Relaxed structures from a DFT study of these cases:
- a 2-atom Mg cluster on monolayer MoTe2
- a single Mg adatom on monolayer MoTe2
- a 3-atom Mg cluster on monolayer MoTe2
- a 4-atom Mg cluster on monolayer MoTe2
- a 5-atom Mg cluster on monolayer MoTe2
- a 6-atom Mg cluster on monolayer MoTe2

They can include metastable forms and reference structures, such as a clean host or a free molecule. Learned potentials proposed many of the starting structures, and made any amorphous part.

A slab (Mg5Mo16Te32, net moment 2 μB), relaxed in r2SCAN+rVV10:
53
Lattice="14.1584 0 0 7.0792 12.2615 0 0 0 22.1" pbc="T T F"
Te 14.154 4.033 1.937
Te 17.75 10.252 1.933
Te 1.777 1.026 2.026
Te 5.312 1.025 1.998
Te 8.863 1.015 1.995
Te 12.395 1.019 2.004
Te 3.532 4.078 1.98
Te 7.076 4.086 2.013
Te 10.629 4.076 1.995
Te 5.312 7.168 1.982
Te 8.848 7.151 2
Te 12.382 7.159 2.016
Te 7.079 10.212 2.024
Te 10.606 10.226 1.99
Te 14.148 10.214 2.023
Te 15.888 7.178 2.056
Mo 7.086 0.031 3.789
Mo 14.152 0.002 3.805
Mo 5.298 3.061 3.796
Mo 8.865 3.053 3.79
Mo 12.408 3.061 3.796
Mo 15.903 3.099 3.799
Mo 14.078 5.961 3.782
Mo 3.598 6.095 3.761
Mo 7.077 6.138 3.794
Mo 10.598 6.106 3.79
Mo 8.865 9.194 3.805
Mo 12.324 9.223 3.813
Mo 19.429 9.206 3.8
Mo 16.046 9.353 3.78
Mo 17.712 12.247 3.796
Mo 10.635 12.25 3.805
Te 15.891 7.177 5.416
Te 1.777 1.026 5.58
Te 5.321 1.025 5.597
Te 8.858 1.028 5.591
Te 12.387 1.023 5.592
Te 3.539 4.088 5.607
Te 7.092 4.078 5.579
Te 10.616 4.073 5.591
Te 8.851 7.141 5.591
Te 12.366 7.141 5.575
Te 5.309 7.152 5.604
Te 7.079 10.211 5.583
Te 10.595 10.232 5.63
Te 14.155 10.237 5.567
Te 14.143 4.034 5.668
Te 17.738 10.261 5.672
Mg 17.443 6.281 7.732
Mg 14.228 6.295 7.987
Mg 15.803 9.038 7.992
Mg 13.794 8.362 10.245
Mg 16.23 6.938 10.356

A slab (Mg5Mo16Te32, net moment 2 μB), relaxed in r2SCAN+rVV10:
53
Lattice="14.1584 0 0 7.0792 12.2615 0 0 0 22.1" pbc="T T F"
Te 8.789 7.187 1.926
Te 15.982 7.173 1.945
Te 1.773 1.023 2.009
Te 5.305 1.018 2.01
Te 8.846 1.027 1.999
Te 12.39 1.006 1.993
Te 3.543 4.092 2.003
Te 7.079 4.101 2.001
Te 10.638 4.092 2.03
Te 14.167 4.052 1.994
Te 5.307 7.16 1.999
Te 7.081 10.223 2.023
Te 10.59 10.227 1.968
Te 14.166 10.21 1.994
Te 17.69 10.224 2.022
Te 12.404 7.114 2.064
Mo 7.079 0.003 3.795
Mo 10.62 0.015 3.805
Mo 14.153 0.009 3.809
Mo 12.418 3.002 3.813
Mo 1.79 3.059 3.801
Mo 5.311 3.073 3.793
Mo 8.829 3.063 3.793
Mo 3.547 6.142 3.795
Mo 14.357 6.08 3.774
Mo 7.082 6.159 3.793
Mo 10.422 6.177 3.775
Mo 8.857 9.167 3.802
Mo 15.927 9.163 3.801
Mo 19.464 9.192 3.804
Mo 12.342 9.289 3.763
Mo 10.612 12.251 3.8
Te 12.396 7.108 5.399
Te 1.778 1.022 5.597
Te 5.308 1.032 5.584
Te 8.839 1.032 5.592
Te 12.386 0.993 5.625
Te 3.558 4.088 5.593
Te 7.072 4.097 5.585
Te 10.615 4.093 5.554
Te 14.18 4.053 5.606
Te 5.311 7.151 5.593
Te 7.078 10.22 5.586
Te 10.603 10.225 5.618
Te 14.154 10.222 5.59
Te 17.692 10.225 5.585
Te 8.784 7.174 5.665
Te 15.994 7.162 5.652
Mg 13.984 6.208 7.779
Mg 12.401 8.928 7.759
Mg 10.794 6.09 7.995
Mg 11.305 8.055 10.385
Mg 12.785 5.681 10.456

A slab (Mg5Mo16Te32), relaxed in r2SCAN+rVV10:
53
Lattice="14.1584 0 0 7.0792 12.2615 0 0 0 22.1" pbc="T T F"
Te 1.762 1.027 1.987
Te 5.317 1.029 1.991
Te 8.844 1.018 2.018
Te 12.389 1.018 2.015
Te 10.618 4.047 1.954
Te 3.542 4.098 2.021
Te 7.076 4.09 1.986
Te 14.164 4.089 1.982
Te 5.306 7.159 2.023
Te 8.831 7.153 1.99
Te 12.409 7.153 1.989
Te 15.935 7.161 2.022
Te 7.05 10.226 1.971
Te 10.617 10.219 1.996
Te 14.184 10.229 1.97
Te 17.695 10.201 2.044
Mo 10.621 6.067 3.725
Mo 3.538 0.035 3.775
Mo 10.618 0 3.81
Mo 5.326 3.066 3.796
Mo 8.842 3.088 3.787
Mo 12.393 3.089 3.783
Mo 15.917 3.062 3.792
Mo 3.542 6.135 3.82
Mo 7.062 6.103 3.801
Mo 14.182 6.102 3.797
Mo 5.342 9.198 3.823
Mo 8.79 9.229 3.765
Mo 12.448 9.23 3.762
Mo 15.888 9.2 3.822
Mo 7.095 12.248 3.797
Mo 14.141 12.246 3.8
Te 12.354 7.146 5.545
Te 10.617 10.23 5.535
Te 1.776 1.025 5.593
Te 5.302 1.025 5.594
Te 8.839 1.028 5.583
Te 12.398 1.029 5.58
Te 3.541 4.072 5.594
Te 7.081 4.085 5.612
Te 10.62 4.096 5.591
Te 14.161 4.08 5.606
Te 5.324 7.142 5.626
Te 15.918 7.141 5.626
Te 8.888 7.152 5.551
Te 7.1 10.224 5.63
Te 14.13 10.222 5.636
Te 17.695 10.215 5.6
Mg 13.884 6.177 8.008
Mg 10.721 5.98 8.117
Mg 7.553 6.105 8.108
Mg 9.094 8.702 8.189
Mg 12.245 8.733 8.162

A slab (Mg5Mo16Te32), relaxed in r2SCAN+rVV10:
53
Lattice="14.1584 0 0 7.0792 12.2615 0 0 0 22.1" pbc="T T F"
Te 1.766 1.022 1.973
Te 5.309 0.99 1.973
Te 8.853 1.022 1.974
Te 12.39 1.034 2.014
Te 3.523 4.088 1.998
Te 7.095 4.088 1.997
Te 10.623 4.092 2.012
Te 14.154 4.093 2.012
Te 12.388 7.141 2.036
Te 5.309 7.155 1.99
Te 8.867 7.159 1.99
Te 15.91 7.159 1.99
Te 7.085 10.223 1.992
Te 10.618 10.212 2.008
Te 14.159 10.213 2.008
Te 17.692 10.223 1.991
Mo 5.309 3.027 3.748
Mo 0.019 0.003 3.787
Mo 3.519 0.011 3.783
Mo 7.099 0.011 3.783
Mo 10.602 0.003 3.787
Mo 1.754 3.033 3.793
Mo 8.864 3.034 3.794
Mo 12.388 3.078 3.809
Mo 10.597 6.126 3.819
Mo 14.18 6.127 3.819
Mo 7.106 6.156 3.78
Mo 17.669 6.156 3.78
Mo 8.842 9.193 3.797
Mo 12.388 9.2 3.809
Mo 15.936 9.194 3.797
Mo 19.467 9.215 3.778
Te 1.782 1.025 5.612
Te 5.31 1.027 5.589
Te 8.838 1.025 5.612
Te 12.389 1.013 5.582
Te 3.567 4.075 5.565
Te 7.052 4.076 5.565
Te 10.601 4.078 5.616
Te 14.177 4.078 5.616
Te 12.388 7.15 5.601
Te 5.309 7.157 5.557
Te 8.837 7.152 5.614
Te 15.939 7.153 5.614
Te 7.074 10.228 5.589
Te 10.611 10.23 5.588
Te 14.166 10.23 5.588
Te 17.704 10.229 5.589
Mg 3.703 2.466 8.162
Mg 6.902 2.455 8.155
Mg 8.406 5.064 8.18
Mg 16.355 5.078 8.164
Mg 5.303 5.224 8.178

A slab (Mg5Mo16Te32, net moment 2 μB), relaxed in r2SCAN+rVV10:
53
Lattice="14.1584 0 0 7.0792 12.2615 0 0 0 22.1" pbc="T T F"
Te 12.381 0.969 1.931
Te 8.799 7.174 1.931
Te 16.004 7.196 1.927
Te 1.758 1.013 1.976
Te 5.31 1.022 2.033
Te 8.856 1.01 1.996
Te 3.547 4.104 1.969
Te 7.073 4.1 1.995
Te 10.615 4.085 2.027
Te 14.131 4.103 2.05
Te 5.317 7.146 2.038
Te 12.389 7.12 2.05
Te 10.606 10.212 1.975
Te 14.176 10.216 1.968
Te 17.696 10.228 2.039
Te 7.093 10.227 2.053
Mo 10.642 0.034 3.815
Mo 14.138 0.059 3.806
Mo 12.35 2.886 3.779
Mo 1.838 3.037 3.765
Mo 8.796 3.035 3.785
Mo 5.296 3.107 3.794
Mo 7.118 6.134 3.814
Mo 17.672 6.118 3.802
Mo 10.443 6.187 3.779
Mo 14.35 6.239 3.782
Mo 8.889 9.15 3.806
Mo 15.901 9.18 3.802
Mo 19.464 9.193 3.821
Mo 12.399 9.27 3.764
Mo 10.581 12.239 3.788
Mo 14.187 12.228 3.795
Te 14.158 4.086 5.449
Te 12.389 7.151 5.445
Te 10.591 4.071 5.53
Te 1.784 1.033 5.604
Te 5.304 1.019 5.55
Te 8.833 1.016 5.607
Te 3.521 4.09 5.615
Te 7.066 4.076 5.607
Te 5.31 7.137 5.588
Te 7.104 10.233 5.569
Te 10.636 10.224 5.604
Te 14.151 10.2 5.616
Te 17.684 10.227 5.586
Te 12.391 0.991 5.686
Te 8.821 7.171 5.685
Te 15.985 7.184 5.723
Mg 12.502 3.287 7.816
Mg 10.856 6.12 7.809
Mg 15.373 5.019 7.952
Mg 13.765 7.778 7.957
Mg 13.01 5.485 9.72

A slab (Mg5Mo16Te32), relaxed in r2SCAN+rVV10:
53
Lattice="14.1584 0 0 7.0792 12.2615 0 0 0 22.1" pbc="T T F"
Te 8.858 0.955 1.922
Te 1.761 1.034 2.012
Te 5.324 1.029 2.023
Te 12.375 1.018 1.99
Te 3.551 4.087 1.979
Te 10.603 4.103 2.038
Te 14.163 4.077 2.016
Te 15.942 7.14 2.034
Te 5.284 7.17 1.971
Te 8.845 7.183 1.968
Te 12.397 7.161 1.976
Te 7.064 10.226 2.003
Te 10.612 10.224 1.976
Te 14.156 10.2 1.999
Te 17.701 10.212 1.985
Te 7.121 4.101 2.077
Mo 14.133 0.004 3.795
Mo 8.899 2.882 3.783
Mo 12.398 3.038 3.796
Mo 1.803 3.08 3.811
Mo 5.255 3.088 3.805
Mo 3.581 6.102 3.81
Mo 14.135 6.128 3.803
Mo 10.615 6.234 3.787
Mo 7.055 6.273 3.784
Mo 8.851 9.209 3.783
Mo 12.36 9.189 3.788
Mo 15.947 9.214 3.794
Mo 19.445 9.19 3.795
Mo 10.595 12.235 3.784
Mo 14.209 12.239 3.779
Mo 17.692 12.24 3.784
Te 7.12 4.14 5.516
Te 10.618 4.133 5.531
Te 8.866 0.945 5.645
Te 1.755 1.014 5.587
Te 5.292 0.998 5.572
Te 12.376 1.006 5.612
Te 3.559 4.083 5.649
Te 14.161 4.079 5.591
Te 15.938 7.143 5.571
Te 5.299 7.182 5.629
Te 8.845 7.202 5.602
Te 12.389 7.166 5.607
Te 7.074 10.22 5.58
Te 10.599 10.216 5.594
Te 14.136 10.184 5.57
Te 17.71 10.218 5.613
Mg 8.951 3.181 7.72
Mg 14.085 12.137 7.807
Mg 5.694 2.915 7.984
Mg 10.117 0.276 8.403
Mg 7.797 1.699 9.946

A slab (Mg5Mo16Te32), relaxed in PBEsol:
53
Lattice="13.9651 0 0 6.9826 12.0942 0 0 0 21.7983" pbc="T T F"
Te 1.738 1.013 1.929
Te 5.244 1.012 1.929
Te 6.979 4.036 1.918
Te 10.475 3.996 1.892
Te 13.968 4.037 1.921
Te 8.709 7.055 1.937
Te 12.24 7.057 1.936
Te 6.959 10.085 1.909
Te 10.473 10.078 1.933
Te 13.991 10.087 1.905
Te 8.726 1.007 1.955
Te 12.223 1.006 1.955
Te 3.491 4.043 1.96
Te 5.233 7.06 1.96
Te 15.713 7.06 1.959
Te 17.456 10.057 1.981
Mo 3.491 0.028 3.724
Mo 5.255 3.023 3.74
Mo 15.694 3.024 3.741
Mo 8.724 3.053 3.732
Mo 12.223 3.051 3.733
Mo 6.96 6.013 3.75
Mo 10.476 5.983 3.681
Mo 8.675 9.106 3.718
Mo 12.275 9.111 3.714
Mo 6.999 12.077 3.745
Mo 13.95 12.076 3.743
Mo 10.475 0 3.753
Mo 13.988 6.015 3.751
Mo 17.455 6.052 3.768
Mo 5.276 9.071 3.769
Mo 15.668 9.072 3.767
Te 1.751 1.012 5.548
Te 5.233 1.01 5.547
Te 8.721 1.016 5.533
Te 12.228 1.015 5.534
Te 3.494 4.015 5.549
Te 8.762 7.05 5.502
Te 12.184 7.055 5.501
Te 10.474 10.092 5.503
Te 6.984 4.024 5.571
Te 10.474 4.042 5.559
Te 13.964 4.025 5.572
Te 5.247 7.044 5.582
Te 15.698 7.044 5.586
Te 7.006 10.084 5.593
Te 13.94 10.086 5.594
Te 17.455 10.075 5.55
Mg 7.301 6.098 8.041
Mg 13.657 6.113 8.023
Mg 10.483 5.992 8.08
Mg 8.871 8.729 8.1
Mg 12.06 8.735 8.101

A slab (Mg5Mo16Te32), relaxed in rev-vdW-DF2:
53
Lattice="14.1524 0 0 7.0762 12.2564 0 0 0 22.0907" pbc="T T F"
Te 10.614 4.057 1.943
Te 1.764 1.025 1.975
Te 5.312 1.024 1.974
Te 8.843 1.018 1.996
Te 12.387 1.018 1.996
Te 3.538 4.096 2
Te 7.072 4.09 1.964
Te 14.156 4.09 1.965
Te 8.829 7.148 1.98
Te 5.305 7.154 2.001
Te 12.401 7.15 1.979
Te 15.923 7.155 2
Te 7.056 10.221 1.957
Te 10.613 10.211 1.982
Te 14.173 10.222 1.952
Te 17.69 10.2 2.017
Mo 10.615 6.075 3.739
Mo 3.538 0.026 3.779
Mo 10.615 0 3.803
Mo 5.322 3.064 3.79
Mo 8.838 3.087 3.781
Mo 12.389 3.086 3.781
Mo 15.908 3.065 3.791
Mo 7.057 6.098 3.8
Mo 14.173 6.101 3.8
Mo 17.69 6.133 3.813
Mo 5.339 9.195 3.813
Mo 8.794 9.219 3.772
Mo 12.437 9.224 3.768
Mo 15.886 9.196 3.811
Mo 7.091 12.243 3.796
Mo 14.139 12.241 3.794
Te 1.774 1.028 5.605
Te 5.303 1.025 5.606
Te 8.838 1.029 5.593
Te 12.391 1.029 5.594
Te 3.54 4.073 5.606
Te 7.077 4.08 5.624
Te 10.615 4.092 5.606
Te 14.152 4.081 5.623
Te 5.316 7.142 5.633
Te 8.873 7.143 5.575
Te 12.355 7.148 5.573
Te 15.911 7.142 5.636
Te 7.096 10.218 5.643
Te 10.614 10.22 5.562
Te 14.132 10.221 5.643
Te 17.689 10.21 5.608
Mg 10.659 6.002 8.208
Mg 7.442 6.134 8.235
Mg 13.866 6.172 8.171
Mg 9.03 8.783 8.28
Mg 12.237 8.803 8.273

A slab (Mg5Mo16Te32), relaxed in PBEsol:
53
Lattice="13.9651 0 0 6.9826 12.0942 0 0 0 21.7983" pbc="T T F"
Te 1.739 1.02 1.938
Te 8.734 1.005 1.928
Te 12.215 1.004 1.926
Te 3.503 4.026 1.935
Te 10.478 4.032 1.936
Te 5.225 7.056 1.937
Te 8.725 7.059 1.903
Te 12.221 7.053 1.937
Te 6.977 10.082 1.934
Te 10.469 10.079 1.901
Te 13.967 10.075 1.936
Te 17.457 10.083 1.924
Te 5.244 1.014 1.961
Te 6.981 4.024 1.96
Te 13.97 4.022 1.961
Te 15.723 7.055 1.962
Mo 13.956 0.003 3.736
Mo 8.753 3.016 3.737
Mo 12.206 3.003 3.744
Mo 6.997 6.09 3.721
Mo 10.446 6.069 3.729
Mo 8.741 9.064 3.72
Mo 12.186 9.082 3.727
Mo 15.724 9.092 3.745
Mo 19.195 9.078 3.735
Mo 10.444 12.06 3.72
Mo 13.985 12.076 3.737
Mo 17.477 12.08 3.735
Mo 1.774 3.025 3.759
Mo 5.21 3.04 3.77
Mo 3.507 6.022 3.759
Mo 13.961 6.048 3.751
Te 1.74 0.993 5.545
Te 8.741 0.998 5.517
Te 13.966 4.025 5.544
Te 10.483 4.061 5.55
Te 5.248 7.069 5.547
Te 8.724 7.079 5.549
Te 12.205 7.063 5.533
Te 15.717 7.057 5.543
Te 6.993 10.072 5.53
Te 10.452 10.07 5.549
Te 13.943 10.054 5.549
Te 5.205 0.981 5.552
Te 12.225 0.994 5.579
Te 3.503 4.026 5.604
Te 6.991 4.073 5.553
Te 17.472 10.08 5.581
Mg 8.796 2.959 7.885
Mg 14.047 12.069 7.883
Mg 10.194 0.153 8.201
Mg 5.668 2.781 8.172
Mg 7.898 1.484 10.331

A slab (Mg5Mo16Te32), relaxed in rev-vdW-DF2:
53
Lattice="14.1524 0 0 7.0762 12.2564 0 0 0 22.0907" pbc="T T F"
Te 1.765 1.03 1.977
Te 5.311 1.027 1.996
Te 8.85 1.018 1.977
Te 12.385 1.023 1.969
Te 3.546 4.081 1.987
Te 7.073 4.08 1.996
Te 10.616 4.087 1.979
Te 14.156 4.081 2.001
Te 5.298 7.149 1.978
Te 12.384 7.149 1.988
Te 15.927 7.149 2
Te 8.846 7.152 1.962
Te 7.073 10.216 1.977
Te 10.613 10.212 1.962
Te 14.152 10.212 1.98
Te 17.69 10.211 1.969
Mo 14.148 0.005 3.785
Mo 1.784 3.057 3.804
Mo 5.295 3.071 3.814
Mo 8.861 3.065 3.786
Mo 12.371 3.052 3.792
Mo 3.55 6.119 3.804
Mo 10.598 6.138 3.788
Mo 14.149 6.13 3.803
Mo 7.082 6.158 3.777
Mo 8.852 9.188 3.777
Mo 12.366 9.201 3.788
Mo 15.926 9.208 3.792
Mo 19.454 9.194 3.785
Mo 10.591 12.238 3.776
Mo 14.159 12.242 3.787
Mo 17.719 12.24 3.778
Te 1.763 1.009 5.606
Te 5.286 0.996 5.605
Te 8.858 1.013 5.58
Te 12.39 1.011 5.618
Te 3.543 4.083 5.638
Te 7.089 4.115 5.605
Te 10.613 4.099 5.613
Te 14.151 4.079 5.603
Te 5.315 7.162 5.606
Te 8.841 7.167 5.604
Te 12.373 7.155 5.6
Te 15.926 7.154 5.604
Te 7.082 10.211 5.59
Te 10.597 10.209 5.604
Te 14.14 10.207 5.613
Te 17.702 10.213 5.618
Mg 7.216 0.091 8.164
Mg 8.84 2.894 8.163
Mg 5.621 2.886 8.323
Mg 10.395 0.123 8.427
Mg 7.686 1.69 10.799

A slab (Mg6Mo16Te32), relaxed in r2SCAN+rVV10:
54
Lattice="14.1584 0 0 7.0792 12.2615 0 0 0 22.1" pbc="T T F"
Te 3.543 4.098 1.949
Te 1.765 1.04 2.016
Te 5.334 1.037 2.013
Te 8.859 1.031 1.981
Te 12.373 1.038 1.979
Te 7.088 4.104 2.033
Te 10.626 4.098 2.016
Te 14.156 4.08 2.012
Te 5.308 7.139 1.968
Te 8.845 7.141 2.011
Te 15.935 7.136 2
Te 12.387 7.155 1.996
Te 7.064 10.207 2.024
Te 10.616 10.216 1.989
Te 14.154 10.214 1.967
Te 17.703 10.223 2.018
Mo 10.614 0.05 3.794
Mo 14.106 0.022 3.781
Mo 8.871 3.042 3.805
Mo 12.373 3.048 3.807
Mo 1.822 3.107 3.79
Mo 5.261 3.106 3.786
Mo 3.566 6.108 3.779
Mo 10.632 6.139 3.808
Mo 14.145 6.136 3.791
Mo 7.053 6.175 3.812
Mo 5.302 9.119 3.8
Mo 8.862 9.173 3.794
Mo 12.401 9.199 3.788
Mo 15.889 9.188 3.774
Mo 14.213 12.231 3.784
Mo 10.631 12.253 3.777
Te 17.663 10.216 5.54
Te 1.767 1.013 5.57
Te 5.332 1.021 5.553
Te 8.852 1.02 5.61
Te 12.382 1.017 5.624
Te 3.545 4.078 5.644
Te 7.077 4.085 5.576
Te 10.621 4.093 5.6
Te 14.169 4.081 5.579
Te 5.279 7.133 5.633
Te 8.856 7.162 5.616
Te 12.397 7.164 5.599
Te 15.929 7.15 5.57
Te 7.072 10.214 5.582
Te 10.632 10.225 5.58
Te 14.16 10.205 5.598
Mg 3.764 1.992 7.945
Mg 19.21 9.178 7.873
Mg 14.959 2.237 8.228
Mg 8.029 8.937 8.233
Mg 20.546 11.797 8.247
Mg 9.482 11.632 8.254

A slab (Mg6Mo16Te32), relaxed in r2SCAN+rVV10:
54
Lattice="14.1584 0 0 7.0792 12.2615 0 0 0 22.1" pbc="T T F"
Te 1.758 1.014 1.903
Te 5.293 0.997 2.023
Te 8.865 1.019 2.028
Te 12.399 1.023 1.984
Te 3.513 4.095 2.007
Te 7.082 4.085 1.989
Te 10.633 4.095 2.007
Te 14.159 4.087 2.044
Te 5.318 7.147 1.976
Te 8.852 7.151 1.984
Te 12.372 7.16 1.999
Te 15.916 7.161 1.993
Te 7.082 10.234 2.009
Te 10.631 10.224 2.014
Te 14.152 10.195 1.975
Te 17.689 10.218 2.009
Mo 0.04 0.048 3.774
Mo 3.442 0.042 3.784
Mo 10.666 0.004 3.807
Mo 1.781 2.955 3.784
Mo 12.362 3.036 3.807
Mo 5.306 3.079 3.773
Mo 8.864 3.094 3.794
Mo 7.077 6.141 3.788
Mo 10.605 6.147 3.805
Mo 14.144 6.183 3.802
Mo 17.699 6.182 3.785
Mo 5.315 9.166 3.779
Mo 8.854 9.18 3.784
Mo 12.415 9.181 3.807
Mo 15.893 9.191 3.795
Mo 14.174 12.197 3.784
Te 5.313 1.017 5.566
Te 8.855 1.023 5.589
Te 12.428 1.007 5.615
Te 3.536 4.097 5.563
Te 7.061 4.094 5.58
Te 10.608 4.095 5.614
Te 14.178 4.086 5.56
Te 5.318 7.15 5.597
Te 8.837 7.16 5.606
Te 12.373 7.153 5.618
Te 15.923 7.16 5.597
Te 7.082 10.223 5.562
Te 10.622 10.236 5.567
Te 14.172 10.215 5.635
Te 17.712 10.189 5.571
Te 1.779 1.032 5.678
Mg 17.869 12.094 7.86
Mg 3.502 2.233 7.952
Mg 6.444 2.397 8.232
Mg 9.478 2.486 8.239
Mg 11.837 11.808 8.223
Mg 14.917 11.926 8.206

A slab (Mg6Mo16Te32), relaxed in r2SCAN+rVV10:
54
Lattice="14.1584 0 0 7.0792 12.2615 0 0 0 22.1" pbc="T T F"
Te 1.77 1.014 2.003
Te 5.307 1.008 1.979
Te 8.847 1.007 1.997
Te 12.392 1.018 1.994
Te 3.553 4.078 2.027
Te 7.074 4.094 2.015
Te 10.623 4.087 1.971
Te 14.16 4.085 1.996
Te 5.322 7.171 1.977
Te 8.837 7.159 1.981
Te 12.37 7.165 2.009
Te 15.937 7.171 2.016
Te 7.077 10.226 2.016
Te 10.615 10.231 2.03
Te 14.155 10.23 1.951
Te 17.7 10.21 2.007
Mo 3.546 0.042 3.81
Mo 14.15 0.015 3.808
Mo 1.759 3.036 3.795
Mo 5.319 2.998 3.803
Mo 8.885 3.058 3.774
Mo 12.37 3.062 3.788
Mo 10.568 6.108 3.784
Mo 14.151 6.131 3.779
Mo 3.593 6.156 3.785
Mo 7.074 6.178 3.793
Mo 5.318 9.182 3.805
Mo 8.832 9.169 3.804
Mo 12.439 9.229 3.788
Mo 15.88 9.235 3.79
Mo 14.142 12.244 3.778
Mo 17.71 12.259 3.791
Te 7.115 4.085 5.546
Te 1.761 1.033 5.62
Te 5.336 0.998 5.625
Te 8.853 1.018 5.571
Te 12.377 1.027 5.599
Te 3.545 4.083 5.586
Te 10.616 4.079 5.593
Te 14.143 4.093 5.576
Te 8.842 7.15 5.608
Te 12.371 7.149 5.558
Te 15.934 7.148 5.575
Te 5.318 7.15 5.623
Te 7.08 10.223 5.597
Te 10.624 10.214 5.576
Te 14.154 10.213 5.639
Te 17.688 10.208 5.582
Mg 5.562 3.035 7.86
Mg 13.924 8.151 7.943
Mg 2.59 2.837 8.251
Mg 15.279 5.515 8.256
Mg 4.206 5.648 8.253
Mg 16.881 8.343 8.277

A slab (Mg6Mo16Te32), relaxed in r2SCAN+rVV10:
54
Lattice="14.1584 0 0 7.0792 12.2615 0 0 0 22.1" pbc="T T F"
Te 1.754 1.024 1.933
Te 5.298 1.002 2.022
Te 8.863 1.015 2.025
Te 12.4 1.028 1.985
Te 3.519 4.095 2.008
Te 7.083 4.085 1.998
Te 10.623 4.091 2.001
Te 14.146 4.085 2.032
Te 5.312 7.148 1.975
Te 8.854 7.15 1.991
Te 12.38 7.151 2.014
Te 15.918 7.161 1.983
Te 7.091 10.225 1.994
Te 10.628 10.225 2.013
Te 14.151 10.197 1.975
Te 17.689 10.217 2.012
Mo 0.026 0.021 3.774
Mo 3.459 0.042 3.786
Mo 10.672 0.018 3.803
Mo 1.768 2.997 3.787
Mo 12.352 3.046 3.81
Mo 5.303 3.075 3.78
Mo 8.872 3.086 3.796
Mo 7.076 6.149 3.788
Mo 10.601 6.13 3.808
Mo 14.172 6.162 3.803
Mo 17.689 6.18 3.786
Mo 5.332 9.173 3.775
Mo 8.851 9.184 3.788
Mo 12.416 9.194 3.807
Mo 15.884 9.182 3.794
Mo 14.174 12.196 3.787
Te 5.314 1.019 5.572
Te 8.86 1.02 5.595
Te 12.426 1.007 5.611
Te 3.533 4.102 5.559
Te 7.067 4.096 5.578
Te 10.602 4.09 5.623
Te 14.165 4.085 5.573
Te 12.384 7.149 5.599
Te 5.315 7.158 5.591
Te 8.84 7.161 5.601
Te 15.927 7.161 5.608
Te 7.085 10.216 5.572
Te 10.622 10.238 5.571
Te 14.167 10.211 5.628
Te 17.718 10.187 5.552
Te 1.77 1.034 5.652
Mg 3.474 2.26 7.948
Mg 17.863 12.068 7.864
Mg 6.425 2.398 8.258
Mg 9.471 2.463 8.263
Mg 11.84 11.853 8.266
Mg 14.918 11.915 8.263

A slab (Mg6Mo16Te32, net moment 2 μB), relaxed in r2SCAN+rVV10:
54
Lattice="14.1584 0 0 7.0792 12.2615 0 0 0 22.1" pbc="T T F"
Te 5.263 1.055 1.941
Te 15.934 7.097 1.942
Te 1.764 1.014 2.025
Te 8.859 1.019 2.02
Te 12.397 1.027 1.997
Te 3.533 4.083 2.011
Te 7.067 4.083 1.995
Te 10.62 4.09 1.993
Te 14.148 4.086 2.024
Te 5.3 7.144 1.995
Te 12.402 7.138 1.978
Te 8.85 7.153 1.996
Te 7.083 10.217 1.994
Te 10.612 10.238 1.977
Te 17.703 10.228 2.018
Te 14.196 10.239 2.062
Mo 3.573 0.019 3.8
Mo 10.674 0.03 3.816
Mo 6.972 0.149 3.781
Mo 5.302 3.052 3.799
Mo 8.849 3.1 3.785
Mo 12.368 3.061 3.809
Mo 15.923 3.063 3.808
Mo 7.071 6.126 3.786
Mo 10.618 6.133 3.786
Mo 14.192 6.15 3.8
Mo 17.683 6.131 3.799
Mo 16.006 9.03 3.781
Mo 5.34 9.179 3.786
Mo 8.851 9.195 3.786
Mo 12.32 9.159 3.755
Mo 21.223 12.246 3.809
Te 14.176 10.228 5.457
Te 1.771 1.014 5.587
Te 12.413 1.036 5.629
Te 8.844 1.059 5.575
Te 3.541 4.088 5.593
Te 7.072 4.102 5.587
Te 10.605 4.108 5.598
Te 14.152 4.092 5.587
Te 5.319 7.139 5.588
Te 8.841 7.148 5.578
Te 12.387 7.15 5.588
Te 7.09 10.195 5.597
Te 10.615 10.218 5.589
Te 17.73 10.195 5.577
Te 5.27 1.065 5.668
Te 15.947 7.097 5.667
Mg 12.489 9.254 7.784
Mg 17.639 12.228 7.865
Mg 15.83 9.389 8.019
Mg 14.277 12.081 8.017
Mg 13.82 10.026 10.284
Mg 16.273 11.439 10.326

A slab (Mg6Mo16Te32), relaxed in r2SCAN+rVV10:
54
Lattice="14.1584 0 0 7.0792 12.2615 0 0 0 22.1" pbc="T T F"
Te 1.765 1.02 1.994
Te 5.303 1.019 1.976
Te 8.852 1.004 1.982
Te 12.394 1.028 2.011
Te 3.546 4.085 1.99
Te 7.065 4.098 1.982
Te 10.606 4.08 1.995
Te 14.162 4.093 1.991
Te 5.312 7.151 2.021
Te 8.857 7.154 2.011
Te 12.395 7.153 1.99
Te 15.925 7.151 2.016
Te 7.075 10.216 1.995
Te 10.615 10.215 1.995
Te 14.159 10.224 1.99
Te 17.698 10.222 2.02
Mo 3.543 0.002 3.783
Mo 7.056 0.009 3.78
Mo 10.625 0.011 3.806
Mo 5.305 3.041 3.781
Mo 8.801 3.038 3.76
Mo 1.794 3.062 3.784
Mo 12.396 3.074 3.785
Mo 3.549 6.103 3.805
Mo 7.092 6.131 3.806
Mo 10.63 6.134 3.785
Mo 14.144 6.123 3.796
Mo 5.32 9.203 3.81
Mo 8.843 9.214 3.797
Mo 12.398 9.218 3.785
Mo 15.909 9.218 3.804
Mo 7.092 12.247 3.798
Te 1.784 1.016 5.582
Te 5.297 1.014 5.59
Te 8.829 1.02 5.591
Te 12.409 1.028 5.593
Te 3.555 4.064 5.597
Te 7.068 4.071 5.592
Te 10.587 4.069 5.567
Te 14.19 4.076 5.611
Te 5.311 7.151 5.594
Te 8.865 7.167 5.593
Te 12.395 7.185 5.611
Te 15.925 7.151 5.591
Te 7.085 10.221 5.611
Te 10.62 10.233 5.581
Te 14.147 10.244 5.597
Te 17.697 10.22 5.594
Mg 8.913 3.102 7.902
Mg 14.135 6.112 7.902
Mg 12.276 3.241 8.062
Mg 10.726 5.938 8.065
Mg 10.31 3.901 10.375
Mg 12.786 5.326 10.378
